We ran LAK on r2SCAN geometries on an O atom (bonded to 3 In and 1 Zn; 3.19 Å from the defect) at interstitial H (charge -1; as H on metal; nearest metals In at 1.8 Å, In at 2.3 Å, Ga at 3.2 Å, Zn at 3.5 Å and Ga at 3.5 Å) in amorphous InGaZnO4 of low density (5.53 g/cm³) (remark: such values missed their lab check; a learned potential made the glass; usually not the lowest form at this charge) and found that its oxygen-17 quadrupolar coupling C_Q is -1.70 MHz.